Simulation summary

ωB97M-V//ωB97X-D3(BJ) predicts that the gas-phase dissociation ScCl3(NMe3) → ScCl2(NMe3) + Cl (remark: not checked against measurements) has a bond dissociation energy at 0 K of 5.36 eV.
hybrid DFT (HSE06) gives a vacant As site close to the coherent, pseudomorphic Al₀.₂₅Ga₀.₇₅As/GaAs(001) interface (7.8 Å from interface 2 on the Al₀.₂₅Ga₀.₇₅As side, at a site with 1 Al and 3 Ga nearest neighbours) (remark: one site in one model) a net spin moment (charge state -3) of 0.00 μB and a shortest distance across the vacancy, Al-Ga (charge state -3) of 2.59 Å.
DFT (r2SCAN) gives the La(Al)–Mg(Al) pair in corundum (Al₂O₃) (charge-state-specific ground-state geometry) (remark: not checked against measurements) a relaxation volume (charge 0) of 21.3 Å³.
HSE06 on r²SCAN geometries gives an In atom (bonded to 6 O; 3.47 Å from the defect) at an O vacancy with one H 3.6 Å away (charge -1; as H on metal; the missing O was bonded to 3 In and 1 Zn; the metals nearest to the vacant site are In at 1.7 Å, In at 2.0 Å, In at 2.3 Å, In at 3.5 Å and In at 3.9 Å) in amorphous mixed oxide of indium, gallium and zinc in the atomic proportions 10:1:1 (remark: such values missed their lab check, which had only other elements; a learned potential made the glass; it may ionize in a larger cell; metals trap two of the electrons, and in HSE06 such forms are almost never as stable as charge +1; the sign means little, as η is near 1) a quadrupole coupling C_Q of ¹¹⁵In of 248 MHz.
r²SCAN on r²SCAN+rVV10 geometries predicts that an I atom (bonded to B; one of 3 alike) of intact adsorbed BI3 on α-cristobalite SiO₂(101) slab with single (Q3) silanols at a coverage of 4.9 nm⁻² (θ = 0.61 nm⁻²) has a Bader charge of I (ground state) of -0.28 e, a Bader charge of I (with the core hole, counting its charge) of 0.19 e, an adsorbate's gain of Bader electrons with the core hole (which overstates the charge transfer) of 0.11 and a range of the initial-state I 3d5/2 shifts over the like atoms (highest less lowest) of 0.27 eV.
harmonic transition-state theory on r²SCAN+rVV10//rev-vdW-DF2 predicts that the reaction Ir(EtCp)(cod)* → Ir(cyclo[C(CHCH3)CHCHCHCH])(cod)* + H* on Ir(111) precovered with 3.7 CO per nm² (1.61 nm² cell, cod: 1,5-cyclooctadiene) (remark: the same calculation in rev-vdW-DF2 missed its lab check on clean surfaces' barriers; any barrier to entering the layer is left out; may be too fast, as any rise to the separated fragments isn't counted) has a log10 of the reaction probability per collision from the gas (300 °C, if the layer doesn't block it) of 0.0.
PBEsol on HSE06 geometries predicts that the F(O)–Sc(Hf) pair in ordered Hf₀.₅Zr₀.₅O₂ (space group Pc) (polar orthorhombic phase, Hf and Zr in alternate (001) planes, charge -1, spin 1/2, on the O site with 2 Hf and 1 Zr at a mean 2.11 Å, about C1 symmetry, nucleus: F with 1 Sc at 2.13 Å, 1 Hf at 2.24 Å and 1 Zr at 2.34 Å, part of the defect, 2.34 Å from the atom with the most spin) has a net spin on the atom (in its Voronoi cell) of 0.008 electrons.
PBE0-D3(BJ) on r²SCAN+rVV10 geometries predicts that the reaction Al-N + H2S → Al-SH + H-N of one molecule with one Al-N bond in amorphous-phase AlN (mean value for 3 representative bonds) (remark: the same calculation in r2SCAN+rVV10 missed its lab check on reaction energies; a learned potential made the glass; the search is unsure in glasses with a metal; many such bonds gave no path; at some sites the attacked bond doesn't fully break) has a reaction energy (from the free gas and the empty glass, negative if favourable) of 3.17 eV.
rev-vdW-DF2 predicts that an isolated Zn adatom on single-layer MoTe₂ (remark: the same calculation in r2SCAN+rVV10 missed its lab check on metal adatoms) has an adsorption energy from the free atom (negative if bound) of -0.159 eV.
PBEsol on r²SCAN geometries gives an extra Bi atom in amorphous Ni50Ta50 (relaxed from the largest voids, mean over sites) (remark: the same calculation in r2SCAN missed its lab check; a learned potential made the glass; single hops understate the barrier to diffusion) a barrier of the easiest single hop of 1.63 eV.
r²SCAN ΔSCF on HSE06 geometries predicts that an N atom (bonded to 1 Si at 1.87 Å, 1 Al at 1.90 Å and 2 Ga at 1.96 to 1.98 Å; 0.0 Å from the defect's centre; 0.7 Å into the Al0.25Ga0.75N from the interface at the N face (000-1) of Al0.25Ga0.75N) at an N dangling bond (backed by two Ga and one Al) (charge -1; 0.7 Å into the Al0.25Ga0.75N from the interface at the N face (000-1) of Al0.25Ga0.75N) in a stack of Si₃N₄ on polar-face Al₀.₂₅Ga₀.₇₅N (remark: atoms' shifts narrowly missed their lab check; one small model of the interface; the defect has rebonded away from its first site) has a core-level N 1s binding-energy shift (relative to the same atom without the defect) of -0.88 eV.
optB88-vdW//rev-vdW-DF2 gives the reaction Ni(EtCp)2(g) + Si2H6(g) → NiSi2(s) + EtCpH(g) + cyclo[C(CHCH3)CHCHCHCH](g) + 3 H2(g) (EtCpH: 1-ethylcyclopentadiene) (remark: this method missed its lab check, putting depositions too far uphill) an electronic reaction energy of -1.00 eV, a reaction free energy with each gas at 1 bar (200 °C) of -2.84 eV, a reaction free energy with each gas at 1 bar (300 °C) of -3.18 eV and a reaction free energy with each gas at 1 bar (400 °C) of -3.53 eV.